Computed values

amorphous InGaZnO4, O atom (bonded to 1 In and 3 Zn; 3.79 Å from the defect) at an O vacancy holding one H (charge +1; as H on metal; the missing O was bonded to 1 In and 3 Zn; nearest metals Zn at 1.8 Å, Zn at 2.0 Å, In at 2.2 Å, Zn at 2.6 Å and Ga at 3.3 Å) by r²SCAN (remark: such values missed their lab check; a learned potential made the glass; the sign means little, as η is near 1) → ¹⁷O C_Q -2.34 MHz, quadrupolar asymmetry 0.90